Calculated properties

## Fe1 Rh1 Ta1 Zn1(110) (space group F-43m), slab thickness = 8.5 Å
vdW-DF results
remark: doubtful: it includes the strain energy of another functional's geometry
surface energy γ: 2.1 J/m²

## Ti3V2C5 (space group C2/m), (010) surface, 4.2 Å film
HSE results
remark: doubtful: it includes the strain energy of another functional's geometry
surface energy γ: 1.8 J/m²

## monoclinic Na3ScF6(001), slab thickness = 4.1 Å
HSE results
surface energy γ: 0.4 J/m²

## La2 Pd1 Ru1(110) (space group Fm-3m), slab thickness = 12.6 Å
optB88-vdW results
remark: doubtful: it includes the strain energy of another functional's geometry
surface energy γ: 1.2 J/m²